Computed values

1. bare W(110), surface W atom (bonded to H and 10 W; level with the adsorbate-free surface's top heavy atom; one of 3 alike) beside reacted H2Se (split into Se (on W) and 2 × H (on W)), coverage 0.88 per nm²: PBEsol ΔSCF on r2SCAN+rVV10 geometries (remark: its lab check passed, but had no case like this; other products may be lower) W 4f7/2 binding energy (referenced to the Fermi level, calibrated to one measured line) 31.21 eV, W 4f7/2 binding energy shift relative to the substrate peak -0.18 eV
2. surface-hydroxylated (0001) α-Al₂O₃ (areal density of bridging OH = 15.3 nm⁻²), W atom (in Cl4W; bonded to 4 Cl, and to O of the surface) of the adsorbed product of the step O-H* + WCl5 → O-WCl4* + HCl, coverage 0.73 × 10¹⁴ cm⁻²: PBEsol ΔSCF on r2SCAN+rVV10 geometries (remark: its lab check passed, but had no case like this; its calibration, in a metal, may not carry over; the product may have lower forms; less sure, as electrons probably drifted into a level that the hole pulls down; about the mean of a spin-split line; less sure for a transition metal in a compound) binding energy Eb of the tungsten 4f7/2 level with respect to the vacuum level of the surface without adsorbates (calibrated to one measured line) 38.77 eV
3. pristine Al(111), W atom (in Cl3W; bonded to 3 Cl, and to 6 Al of the surface) of the adsorbed product of the step WCl4* → WCl3* + Cl* (earlier: WCl5 dissociates at its bond to Cl), coverage 0.91 × 10¹⁴ cm⁻²: PBEsol ΔSCF on r2SCAN+rVV10 geometries (remark: its lab check passed, but had no case like this; its calibration, in a metal, may not carry over; the product may have lower forms; less sure for a transition metal in a compound) W 4f7/2 binding energy (referenced to the Fermi level, calibrated to one measured line) 30.79 eV
4. hydroxylated m-ZrO₂(1̄11) slab with 4.5 bridge-bonded OH per nm² of surface, W atom (bonded to 6 F, and to 2 O of the surface) of intact adsorbed WF6, coverage 0.75 × 10¹⁴ cm⁻²: HSE06 ΔSCF on r2SCAN+rVV10 geometries (remark: its lab check passed, but had no case like this; its calibration, in a metal, may not carry over; a bond of the surface opens; less sure, as electrons probably drifted into a level that the hole pulls down; functionals disagree widely; less sure for a transition metal in a compound) binding energy Eb of the tungsten 4f7/2 level with respect to the vacuum level of the surface without adsorbates (calibrated to one measured line) 42.58 eV